According to r2SCAN with a full core hole, an O atom (neighbours Ga at 1.86 Å (which has 4 O), Zn at 1.95 Å (4 O), In at 2.09 Å (4 O)) in amorphous phase of InGaZnO4 (270 K/ps quench) (defect-free, melt-quenched sample 2, broadened by 1 eV, energy scale aligned to the experimental peak of ZnO) (remark: not checked against measurements; a learned potential made the glass) has a σ_peak of the O K-edge absorption (single peak) of 1.40 Mb.
According to PBE0-D3(BJ)//ωB97X-D3(BJ), e + TaF2Cl2 → F + TaFCl2+ + 2e (dissociative ionization, gas phase) (remark: not checked against measurements) has a 0 K thermochemical limit for the reaction of 13.49 eV.
At the r2SCAN level, Ge replacing Au at the coherent twin interface with (111) twin plane in Au (Fm-3m, cubic) (remark: not checked against measurements) shows a segregation energy at the site closest to the fault plane (negative = bound) of -0.026 eV.
According to HSE06 on r2SCAN+rVV10 geometries, a stack of MoSe2, WSe2 and WSe2 (bottom to top) in AbA CaC BcB stacking (registry given bottom first, anions in caps, strained to a shared lattice constant a) (remark: not checked against measurements) has a computed electronic band gap of 1.58 eV.
At the PBEsol level, the step along [010] on the Al-ended (100) surface of NiAl (Pm-3m) (unreconstructed, one layer high, from the vicinal (301) surface with terraces 8.6 Å wide, second lowest-energy edge termination in PBEsol at midway chemical potentials, whose least coordinated atom is Al with 6 neighbours, with 0.5 more Al atoms per period than the crystal and its terraces would have, for the Al atom with 6 neighbours within 2.98 Å) shows a displacement Δz from the ideal bulk site along the outward normal of the vicinal surface of -0.25 Å and an average bond length change relative to bulk of 3.2 %.
According to PBE0-D3(BJ)//ωB97X-D3(BJ), gaseous PtOF2 (name: difluorooxoplatinum) (remark: the singlet is spin-contaminated, so the true gap is probably about twice this) has a S–T gap E_singlet − E_triplet (without ZPVE) of 0.11 eV.
At the r2SCAN level, Si replacing Ni at the Σ5 (210) symmetric tilt boundary about [001] in fluorite-structured NiSi2 (substitutional at Ni, d = 1.4 Å from the GB plane, antisite coverage 1 per 1.30 nm²) (remark: not checked against measurements) shows a segregation energy from substitutional solution in the NiSi2 bulk (negative when the solute is bound) of -1.57 eV.
At the transition-state theory on r2SCAN+rVV10 level, the etch step (*Si)2(*SiCl)SiCl + HF(g) → (*Si)2(*SiCl)SiF + HCl(g) (HF replacing Cl) on Cl/Si(100)-(2×1) with Cl-Si-Si-Cl dimers (1.18 nm² slab model) (remark: this method missed its lab check on barriers) shows a log10(r/s⁻¹) for barrier crossing per vacant site from the gas at 1 Torr and 25 °C of -10.8, a log10(r/s⁻¹) for barrier crossing per vacant site from the gas at 1 Torr and 250 °C of -4.9, a log10(r/s⁻¹) for barrier crossing per vacant site from the gas at 1 Torr and 600 °C of -1.7, a decadic logarithm of the barrier-crossing rate constant in s⁻¹ from the adsorbed state at 25 °C of -5.5 and a decadic logarithm of the barrier-crossing rate constant in s⁻¹ from the adsorbed state at 250 °C of 1.3.
At the ωB97M-V//r2SCAN+rVV10 level, HBr adsorbed on hydroxylated monoclinic HfO2(001) with 7.6 × 10¹⁴ bridging OH per cm² (molecularly adsorbed at 0.95 per nm²) (remark: not checked against measurements; at best metastable, as a reacted form is lower in r2SCAN+rVV10) shows a ΔE_ads (negative means binding) of -0.36 eV.
At the r2SCAN with HSE06 band edges level, Zr incorporated on the Al sublattice in alpha-AlF3 (R-3c, rhombohedral) (remark: this method missed its lab check on levels) shows an E_ZPL (hole capture, initial charge 0) of 7.56 eV, an E_rel (h⁺ capture at q = 0) of 1.46 eV, a ⟨ħω⟩ (h⁺ capture, initial q = 0) of 81 meV, a lower limit of the Huang-Rhys parameter for hole capture at q = 0 of 18.1, a classical barrier for nonradiative hole capture in charge state 0 of 6.40 eV and an emission FWHM at 300 K for hole capture in charge state 0 of 0.84 eV.
According to DD-PBE0 on r2SCAN geometries, an extra Cu atom in amorphous sp²-bonded BN (charge +1, mean over cells) (remark: not checked against measurements; the glass is a bond-switching model; the guest binds to a flaw of the glass in some cells; may be too low, as a lower state was found) has a barrier to diffuse 10 Å from its lowest-energy site of 1.95 eV.
According to r2SCAN, the Σ7 (321)[-111] symmetric tilt grain boundary in rock-salt TiC (remark: not checked against measurements) has an interfacial energy of the grain boundary of 2.554 J/m^2 and a V_exc per unit area of 0.33 Å.